First-principles data

EuAu2GaAl (space group P4/nmm) was studied in DFT (r2SCAN), where its average Bader volume per Eu atom equals 20.0 Å³, its average Bader volume per Au atom equals 28.9 Å³, its average Bader volume per Ga atom equals 15.9 Å³ and its average Bader volume per Al atom equals 9.2 Å³.
Within DFT (r2SCAN), MoRu3Y2 (space group R-3m, #166) is found to have an yttrium 4d density of states at the Fermi energy per eV per yttrium atom of 0.33, a molybdenum 4d density of states at the Fermi energy per eV per molybdenum atom of 0.59 and a ruthenium 4d density of states at the Fermi energy per eV per ruthenium atom of 0.78.